Simulation summary

Task: estimate the ωB97M(2)//PBE0-D3(BJ) result for the gas-phase reaction Ru(dmamp)2 → Ru(dmamp) + dmamp (dmamp: 1-dimethylamino-2-methyl-2-propoxo) (remark: not checked against measurements; a ground state's spin is unsure).
Answer: bond strength as the dissociation enthalpy at T = 298 K 525.7 kJ mol⁻¹

Task: estimate the PBE0-D3(BJ) result for the gas-phase reaction Co(CO)2(NO)(thf) → Co(CO)(NO)(thf) + CO (thf: tetrahydrofuran) (remark: this method missed its lab check; the functionals disagree widely).
Answer: bond strength as the dissociation enthalpy at T = 298 K 115.7 kJ mol⁻¹ and reaction entropy change at 298 K, 1 bar 148 J/(mol K)

Q: What does ωB97M(2)//PBE0-D3(BJ) give for the gas-phase reaction Mg(iPr-fmd)2 → Mg(iPr-fmd) + iPr-fmd (iPr-fmd: N,N'-diisopropylformamidinato) (remark: not checked against measurements)?
A: The bond strength as the dissociation enthalpy at T = 298 K is 439.3 kJ mol⁻¹.

Q: What does ωB97M-V//PBE0-D3(BJ) give for the gas-phase reaction GeCpMe3 → GeCpMe2 + Me?
A: The bond strength as the dissociation enthalpy at T = 298 K is 333.8 kJ mol⁻¹, the Gibbs free energy of reaction at 298 K and 1 bar is 284 kJ mol⁻¹, the Gibbs free energy of reaction at 500 K and 1 bar is 249 kJ mol⁻¹ and the Gibbs free energy of reaction at 700 K and 1 bar is 215 kJ mol⁻¹.